Relaxed structures from a DFT study of B on Ge's site next to Bi on Ge's site in Ge (Fd-3m); at the measured lattice

They can include metastable forms, forms that only their symmetry keeps from distorting, and reference structures, such as a clean host or a free molecule. Many lattices were held, and may come from another functional. Learned potentials proposed many of the starting structures, and made any amorphous part.

A supercell with the defect (1 B, 1 Bi and 214 Ge atoms), relaxed in r2SCAN:
216
Lattice="-16.9712 0.0001 0 -0.0001 16.9732 0 0 0 -16.9735" pbc="T T T"
Ge -16.391 0.519 -16.388
Ge -1.936 14.981 -16.395
Ge -10.614 0.7 -16.265
Ge -13.471 3.499 -16.271
Ge -7.781 3.531 -16.263
Ge -16.263 6.362 -16.264
Ge -10.618 6.353 -16.266
Ge -4.947 6.366 -16.263
Ge -13.435 9.193 -16.263
Ge -7.768 9.203 -16.267
Ge -2.117 9.199 -16.265
Ge -16.255 12.025 -16.254
Ge -10.608 12.02 -16.262
Ge -4.914 12.057 -16.273
Ge -13.439 14.841 -16.255
Ge -7.779 14.848 -16.262
Ge -4.97 0.686 -16.223
Ge -2.105 3.555 -16.224
Ge -12.029 2.116 -14.855
Ge -0.69 2.05 -14.904
Ge -14.852 4.939 -14.855
Ge -9.195 4.949 -14.852
Ge -12.021 7.776 -14.853
Ge -6.361 7.783 -14.852
Ge -0.704 7.782 -14.853
Ge -9.188 10.609 -14.853
Ge -3.529 10.618 -14.855
Ge -6.351 13.441 -14.856
Ge -0.705 13.469 -14.883
Ge -3.462 16.249 -14.902
Ge -14.878 16.265 -14.881
Ge -9.195 16.265 -14.852
Ge -6.377 2.12 -14.834
Ge -3.533 4.965 -14.833
Ge -14.845 10.606 -14.849
Ge -12.017 13.434 -14.848
Ge -13.457 0.698 -13.457
Ge -16.272 3.498 -13.472
Ge -2.112 12.044 -13.458
Ge -4.914 14.858 -13.472
Ge -7.789 0.702 -13.426
Ge -2.122 0.707 -13.442
Ge -10.614 3.531 -13.44
Ge -4.95 3.535 -13.43
Ge -13.44 6.358 -13.44
Ge -7.78 6.365 -13.438
Ge -2.117 6.375 -13.426
Ge -16.262 9.193 -13.436
Ge -10.606 9.191 -13.438
Ge -4.946 9.199 -13.441
Ge -13.433 12.019 -13.433
Ge -7.773 12.025 -13.44
Ge -16.255 14.84 -13.44
Ge -10.608 14.848 -13.435
Ge -14.851 2.117 -12.033
Ge -9.2 2.121 -12.021
Ge -3.531 2.119 -12.024
Ge -12.022 4.95 -12.025
Ge -0.702 4.931 -12.043
Ge -6.365 4.953 -12.023
Ge -14.849 7.777 -12.025
Ge -9.191 7.78 -12.024
Ge -3.533 7.789 -12.021
Ge -12.018 10.607 -12.022
Ge -6.361 10.611 -12.025
Ge -0.704 10.623 -12.037
Ge -14.845 13.434 -12.02
Ge -9.188 13.438 -12.024
Ge -3.529 13.44 -12.033
Ge -12.034 16.265 -12.036
Ge -6.344 16.263 -12.043
Ge -0.701 16.262 -12.034
Ge -16.264 0.701 -10.614
Ge -10.618 0.702 -10.618
Ge -4.948 0.704 -10.612
Ge -13.44 3.531 -10.615
Ge -7.782 3.535 -10.609
Ge -2.12 3.534 -10.612
Ge -16.265 6.353 -10.619
Ge -10.609 6.363 -10.609
Ge -4.95 6.367 -10.61
Ge -13.437 9.192 -10.606
Ge -7.778 9.194 -10.609
Ge -2.116 9.204 -10.619
Ge -16.262 12.022 -10.608
Ge -10.606 12.023 -10.606
Ge -4.946 12.026 -10.614
Ge -13.435 14.848 -10.607
Ge -7.768 14.852 -10.618
Ge -2.117 14.851 -10.614
Ge -12.018 2.121 -9.203
Ge -6.365 2.119 -9.199
Ge -0.702 2.121 -9.201
Ge -14.848 4.95 -9.198
Ge -9.192 4.951 -9.195
Ge -3.531 4.953 -9.2
Ge -12.02 7.78 -9.195
Ge -6.363 7.781 -9.195
Ge -0.701 7.789 -9.204
Ge -14.849 10.61 -9.191
Ge -9.191 10.609 -9.194
Ge -3.533 10.607 -9.203
Ge -12.021 13.438 -9.191
Ge -6.362 13.437 -9.198
Ge -0.704 13.438 -9.197
Ge -14.849 16.265 -9.196
Ge -9.2 16.262 -9.203
Ge -3.533 16.263 -9.2
Ge -13.425 0.702 -7.789
Ge -7.788 0.706 -7.787
Ge -2.117 0.702 -7.788
Ge -16.261 3.532 -7.782
Ge -10.609 3.535 -7.782
Ge -4.953 3.537 -7.784
Ge -13.437 6.365 -7.78
Ge -7.78 6.365 -7.78
Ge -2.12 6.373 -7.788
Ge -16.265 9.204 -7.768
Ge -10.609 9.194 -7.778
Ge -4.95 9.195 -7.782
Ge -13.44 12.026 -7.773
Ge -7.78 12.024 -7.78
Ge -2.117 12.011 -7.789
Ge -16.263 14.85 -7.776
Ge -4.947 14.849 -7.781
Ge -10.618 14.852 -7.767
Ge -14.83 2.122 -6.38
Ge -9.198 2.119 -6.367
Ge -3.531 2.119 -6.379
Ge -12.02 4.953 -6.367
Ge -6.364 4.952 -6.366
Ge -0.7 4.96 -6.375
Ge -14.848 7.784 -6.365
Ge -9.193 7.781 -6.366
Ge -3.531 7.785 -6.367
Ge -12.022 10.611 -6.364
Ge -6.365 10.608 -6.367
Ge -14.853 13.441 -6.354
Ge -9.195 13.437 -6.364
Ge -3.533 13.419 -6.38
Ge -6.373 16.261 -6.374
Ge -0.708 16.268 -6.365
Ge -0.702 10.628 -6.346
Ge -12.039 16.262 -6.346
Ge -16.222 0.689 -4.968
Ge -4.964 0.719 -4.963
Ge -7.786 3.537 -4.952
Ge -2.134 3.55 -4.965
Ge -4.953 6.369 -4.952
Ge -2.105 14.809 -4.969
Ge -10.613 0.704 -4.947
Ge -13.43 3.535 -4.949
Ge -16.261 6.367 -4.946
Ge -10.609 6.367 -4.95
Ge -13.44 9.2 -4.946
Ge -7.782 9.194 -4.95
Ge -2.12 9.197 -4.948
Ge -10.614 12.026 -4.946
Ge -4.951 12.016 -4.949
Ge -16.272 12.057 -4.913
Ge -7.782 14.848 -4.946
Ge -13.471 14.857 -4.914
Ge -0.599 2.207 -3.621
Ge -3.617 16.159 -3.615
Ge -12.023 2.117 -3.532
Ge -6.376 2.119 -3.534
Ge -14.829 4.966 -3.536
Ge -9.198 4.952 -3.533
Ge -3.531 4.964 -3.533
Ge -12.018 7.789 -3.536
Ge -6.365 7.785 -3.533
Ge -0.702 7.786 -3.535
Ge -14.852 10.618 -3.531
Ge -9.2 10.606 -3.535
Ge -3.531 10.61 -3.533
Ge -12.03 13.44 -3.531
Ge -6.378 13.419 -3.535
Ge -0.69 13.489 -3.465
Ge -14.9 16.246 -3.465
Ge -9.198 16.262 -3.534
Ge -13.445 0.705 -2.119
Ge -7.788 0.702 -2.116
Ge -10.613 3.533 -2.118
Ge -4.964 3.549 -2.133
Ge -16.222 3.554 -2.104
Ge -13.424 6.375 -2.116
Ge -7.788 6.372 -2.12
Ge -2.117 6.373 -2.117
Ge -16.264 9.199 -2.115
Ge -10.619 9.204 -2.116
Ge -4.949 9.197 -2.119
Ge -13.457 12.043 -2.113
Ge -7.789 12.012 -2.116
Ge -2.122 12.027 -2.121
Ge -4.97 14.808 -2.101
Ge -10.614 14.85 -2.115
Bi -1.968 0.558 -1.972
Ge -16.391 14.974 -1.933
Ge -14.9 2.05 -0.687
Ge -9.198 2.12 -0.703
Ge -12.039 4.932 -0.703
Ge -6.373 4.96 -0.703
Ge -0.708 4.951 -0.71
Ge -14.849 7.782 -0.706
Ge -9.2 7.788 -0.703
Ge -3.533 7.786 -0.704
Ge -12.034 10.622 -0.706
Ge -6.344 10.628 -0.704
Ge -0.701 10.62 -0.703
Ge -9.195 13.437 -0.706
Ge -14.878 13.466 -0.706
Ge -3.462 13.488 -0.69
Ge -12.032 16.262 -0.703
Ge -6.366 16.266 -0.707
Ge -3.617 2.201 -0.601
B -0.576 16.142 -0.583
